First-principles data

[HSE06@PBE] Ge3Si3N8 [P-6], ε_biax = -1% in the (0001) plane: calculated electronic band gap = 4.9 eV
[DFT (r2SCAN)] Zr3Ga2 [P4/mbm], +3% [100]/[001] shear strain: electronic density of states near the Fermi level (within about 0.2 eV) = 1.049 states/eV per atom, E_strained − E_unstrained = 5.055 meV atom⁻¹, shear stress σs = 2.725 GPa
[DFT (PBE)] Ag2CuSn [Pm], ε_[010] = -0.8%, uniaxial: calculated electronic band gap = 0.0 eV
[DFT (PBEsol)] MnCu3 [Cmmm], ε_[010] = +0.75%, uniaxial (remark: not the ground state): electronic density of states near the Fermi level (within about 0.2 eV) = 0.469 states/eV per atom, mean carrier speed at the Fermi energy = 4.332 10⁵ m/s, electron spin polarization in an energy window around EF = -29.27 %, largest on-site spin moment = 3.177 Bohr magnetons, E_strained − E_unstrained = 0.150 meV atom⁻¹, σ_uniaxial (tensile > 0) = 0.602 GPa